Computed values

Q: What does HSE06 give for a (10-10)-oriented surface of Tl2MnSnCl6 (R-3) (thickness t = 8.6 Å) (remark: not the ground state)?
A: The calculated band gap is 4.00 eV.

Q: What does HSE06 give for a (110)-oriented surface of VRuGa (I4mm) (thickness t = 10.6 Å)?
A: The calculated band gap is 0.00 eV.

Q: What does HSE06 give for a (001)-oriented surface of Ti3In (Pmmn) (thickness t = 10.5 Å)?
A: The calculated band gap is 0.00 eV.

Q: What does HSE06 give for a (100)-oriented surface of Zn5S3Se2 (Imm2) (thickness t = 3.9 Å)?
A: The calculated band gap is 3.77 eV.

Q: What does PBEsol give for a (100)-oriented surface of Ti3Al (I4/mmm) (thickness t = 3.9 Å)?
A: The calculated band gap is 0.00 eV.
As measured, bulk Ti3Al (P63/mmc) has a band gap of 0 eV (metallic, no gap).

Q: What does LAK give for Ba2InGaBi2 (Pm)?
A: The calculated band gap is 0.39 eV.

Task: estimate the LDA result for a (100)-oriented surface of Y2Sc2Ge2N (I4/mmm) (thickness t = 4.3 Å).
Answer: calculated band gap 0.00 eV

Q: What does r2SCAN+D3(BJ) give for Au3Ag2In4 (P3m1)?
A: The calculated band gap is 0.00 eV.

Q: What does HSE12 give for Ta2Nb2CN3 (P-3m1)?
A: The calculated band gap is 0.00 eV.

Q: What does HSE03+SOC give for a (11-20)-oriented surface of CaCuSb (P63/mmc) (thickness t = 6.6 Å)?
A: The calculated band gap is 0.93 eV.

Task: estimate the HSE06 result for a (110)-oriented surface of MgY5Sc4 (P4/mmm) (thickness t = 4.9 Å).
Answer: calculated band gap 0.00 eV

Q: What does r²SCAN give for Y2Ni8InSnAl4 (C2/m)?
A: The calculated band gap is 0.00 eV.

Q: What does HSE06+D3(BJ) give for 2H-WSe2?
A: The calculated band gap is 1.50 eV.
Experimentally, it has a band gap of 1.2 eV (2H, bulk, indirect).

Q: What does PBEsol give for Sr2AgPd3Al4 (P-4m2)?
A: The calculated band gap is 0.00 eV.

Q: What does HISS give for the (11-20) surface of La6RhCo2 (P-31m) (7.0 Å film)?
A: The calculated band gap is 0.00 eV.

Q: What does QSGW give for Al4PN3 (Pm-3m)?
A: The calculated band gap is 2.28 eV.

Q: What does HSE06 give for a (11-20)-oriented surface of Ta2Nb2C3 (R-3m) (thickness t = 7.8 Å)?
A: The calculated band gap is 0.00 eV.

Q: What does rev-vdW-DF2 give for KNaPdAs2 (Cmcm)?
A: The calculated band gap is 0.65 eV.

Q: What does BLYP give for a (100) surface slab of LaPdAuGe2 (around 9 Å in thickness, indices relative to the ordered structure's axes, outermost Au exchanged for Cd)?
A: The calculated band gap is 0.00 eV.

Q: What does HSE06 give for a (0001) surface slab of Mg3Bi2 (around 14 Å in thickness)?
A: The calculated band gap is 0.73 eV.

Task: estimate the r2SCAN+D3(BJ)+SOC result for Hf3Zr3P2As2 (Cm).
Answer: calculated band gap 0.00 eV

Task: estimate the PBEsol result for CeAu2Ge2 (Fmmm).
Answer: calculated band gap 0.00 eV

Task: estimate the MS-PBEl result for YbAu3 (Pmmn) (remark: 4f levels left out).
Answer: calculated band gap 0.00 eV

Task: estimate the HISS+SOC result for K2PbSnAs2 (P3m1).
Answer: calculated band gap 0.70 eV

Task: estimate the HSE06 result for a (010)-oriented surface of Hg2Zn2S3Se (Cm) (thickness t = 6.0 Å).
Answer: calculated band gap 2.63 eV

Q: What does HSE06 give for the (001) surface of Pd8Ga2Ge (Immm) (11.4 Å film)?
A: The calculated band gap is 0.00 eV.

Q: What does LDA give for TiWSi (Pnma)?
A: The calculated band gap is 0.00 eV.

Task: estimate the HSE06 result for a (100)-oriented surface of SrCo2Ga2 (I4/mmm) (thickness t = 6.2 Å).
Answer: calculated band gap 0.00 eV

Task: estimate the HSE06 result for a (100)-oriented surface of BaMgPt2Al (I-4m2) (thickness t = 4.3 Å).
Answer: calculated band gap 0.00 eV

Q: What does HSE06 give for a (11-20)-oriented surface of WTiSiC3 (P3m1) (thickness t = 9.5 Å)?
A: The calculated band gap is 0.00 eV.

Task: estimate the GW (G0W0@r2SCAN) result for CaScInO4 (Cmc21).
Answer: calculated band gap 5.17 eV

Task: estimate the HSE06 result for a (110) surface slab of MgTaPt2 (approx. thickness 12 Å, Cd instead of the outermost Mg).
Answer: calculated band gap 0.00 eV